Computed values

crystal, space group, system, functional, remark, result
BaAuIn3, I4mm, "+2% biaxial strain in the (110) plane, other dimensions held", DFT-HSE06, -, N(E) within ~0.2 eV of E_F 0.365 states/eV per atom; strain-induced change in total energy 7.558 meV atom⁻¹; average in-plane stress (σ_xx + σ_yy)/2 (tensile > 0) 2.043 GPa
HfMnPtRh, F-43m, -, SCAN, -, total magnetic moment per atom 1.2 Bohr magnetons per atom
TaAg2Cu3, P4mm, -, MACE-MPA-0 (machine-learned potential), -, lowest optical phonon frequency at Γ (imaginary shown as negative) 59.16 cm^-1
CaZrP, P4/nmm, -, DFT-PBEsol, -, atomic volume 21 Å³ per atom
CuAuSn, I4/mmm, +1.5% uniaxial strain along [110], MACE-MPA-0 (machine-learned potential), -, strain-induced change in total energy 0.710 meV atom⁻¹; uniaxial normal stress (compression negative) 0.777 GPa
AuAgAl2, P4/mmm, -, EAM (force field), without LO-TO splitting, highest-frequency Γ mode without LO–TO splitting 254 cm^-1
CuSeO3, P-1, at 2 GPa, PBEsol+DMFT, not the ground state, largest screened d-shell local moment in the paramagnetic phase 0.872 Bohr magnetons; highest instantaneous on-site magnetic moment of the d electrons 0.947 Bohr magnetons
Cs2PtS2, Immm, -, DFT-PBEsol, -, mass density 6.236 g cm⁻³; average nearest-neighbor distance 2.811 Å; a-axis length 3.684 Å; b 7.363 Å; unit-cell edge length c 10.31 Å; mean distance d_avg of the 17 nearest atoms from the Cs site 3.830 Å
La2PdPt, Amm2, -, HSEsol, -, computed electronic band gap 0.0 eV
AuAgSn4, P2/m, -, vdW-DF-cx, -, N(E) within ~0.2 eV of E_F 0.423 states/eV per atom
BaIrNiCu, R3m, -, DFT-PBEsol, -, bulk modulus K 89 GPa
Sb4Se3, R-3m, +2% uniaxial strain along [1-100], r2SCAN+D3(BJ), -, atomic volume 28 Å³ per atom
Y2CuGa, Fm-3m, -, DFT-HSE06, -, elastic tensor component C44 47.30 GPa; Poisson's ratio (Voigt–Reuss–Hill average) 0.248; longitudinal sound velocity v_l (polycrystalline) 4.666 km/s; transverse elastic wave velocity in the polycrystal 2.702 km/s; Debye temperature from elastic constants 317.2 K
SrMg2Sn2, I4/mmm, -, rev-vdW-DF2, -, formation energy from the elements -0.5 eV atom⁻¹
PtAu5, C2/m, at 12 GPa, EAM (force field), -, atomic volume 17 Å³ per atom
AgAuAl2O4, P-6m2, 1 + 1 superlattice, SCAN+rVV10, -, formation energy from the elements -2.2 eV atom⁻¹
CaAsO2Cl, P21/m, -, DFT-r2SCAN, -, lowest optical phonon frequency at Γ (imaginary shown as negative) -244.0 cm^-1; ⟨ε_∞⟩ 3.498; zero-frequency electronic refractive index (directional average) 1.870
Ta2CrMn2Fe, C2/m, -, rVV10, -, total magnetic moment per atom 0.5 Bohr magnetons per atom
NaLuPo2, R-3m, +2.4% uniaxial strain along [11-20], optB88-vdW, -, strain-induced change in total energy 2.845 meV atom⁻¹; uniaxial normal stress (compression negative) 1.180 GPa
Hf3Zr, P-6m2, -, DFT-PBEsol, without LO-TO splitting, highest-frequency Γ mode without LO–TO splitting 133 cm^-1
Sr2CdPAs, P21/m, -, MACE-MPA-0 (machine-learned potential), -, bulk modulus K 42 GPa
KAg2InCl6, R-3, -, DFT-PBEsol, -, elastic tensor component C33 17.86 GPa; elastic tensor component C44 5.03 GPa; Poisson's ratio (Voigt–Reuss–Hill average) 0.328; longitudinal sound velocity v_l (polycrystalline) 2.754 km/s; transverse elastic wave velocity in the polycrystal 1.395 km/s; Debye temperature from elastic constants 153.0 K
NaAg3Br3I, P4/mmm, -, vdW-DF-cx, -, highest Γ-point phonon frequency of the simulation cell 225.2 cm^-1
HfRuCuSi2, I-4m2, +0.75% biaxial strain in the (001) plane, DFT-PBEsol, -, lowest optical phonon frequency at Γ (imaginary shown as negative) 115.8 cm^-1